DFT results

According to r2SCAN, Ni<sub>2</sub>Pt<sub>2</sub>Cu in Immm has a ΔH<sub>f</sub> of -0.1 eV per atom. At the r²SCAN+rVV10 level, Rb<sub>2</sub>AgLuCl<sub>6</sub> in Fm-3m shows a ΔH<sub>f</sub> of -2.2 eV per atom.